Simulation summary

TlCuZn6Be6S14 (space group R3, rhombohedral); r²SCAN; density: 3.91 g/cm³; energy above competing phases: 71 meV/atom; cohesive energy: 3.74 eV/atom
GeAs2O5 (space group Pbcn), (110) surface; r²SCAN; surface energy: 0.19 J/m2
EuMg3(BF4)8 (space group C2/m, monoclinic); r2SCAN+rVV10; volume: 11.7 Å³/atom
NiWO4 (space group P2/c), (120) surface; r2SCAN+U; surface energy: 1.03 J/m2
Ge4TeSe3 (space group Pmn21, orthorhombic); r2SCAN+rVV10; density: 5.62 g/cm³; energy above competing phases: 69 meV/atom; cohesive energy: 3.49 eV/atom
LaNb2O6 (space group C2/m, monoclinic); r²SCAN; surface energy of the lowest termination of the easiest face: 0.57 J/m²; work function of the lowest termination of the easiest face: 3.51 eV
Hf5Ti2N8 (space group Cmmm); r²SCAN; shear modulus: 154 GPa; Young's modulus: 382 GPa
HfIrSi (space group Pnma, orthorhombic), elements: metals; r²SCAN; energy of the cheapest swap of two unlike atoms: 2.45 eV
Pb5Ta4O15 (space group P-3m1, trigonal), (0001) face, slab: large; the study of adsorption in HSE06 (starting from r2SCAN's structures); adsorption energy of OH by HSE06: 2.54 eV
CsLiHfSe3 (space group Cmcm, orthorhombic); r2SCAN+rVV10; bulk modulus: 36 GPa
MoOsB2 (space group Pmc21, orthorhombic); r²SCAN; shear modulus: 128 GPa; Young's modulus: 342 GPa
Ba3Ge2Si2Te (space group P21/m); r²SCAN; electronic permittivity by r2SCAN: 8.07
Hf4In3C2 (space group P63/mmc, hexagonal), (0001) face; the study of adsorption in HSE06+D4 (starting from r2SCAN's structures); adsorption energy of H by HSE06+D4: 0.34 eV
Ca3CO (space group Pnma); r2SCAN+rVV10; formation energy: -1.16 eV/atom
Sn3WTe5 (space group Pc, monoclinic), start: r²SCAN; G0W0 from r2SCAN; least direct gap by G0W0 from r2SCAN: 0.95 eV; excess of the least direct gap over the band gap by G0W0 from r2SCAN: 0.08 eV
YSiO (space group R-3m, rhombohedral); PBEsol; volume: 16.7 Å³/atom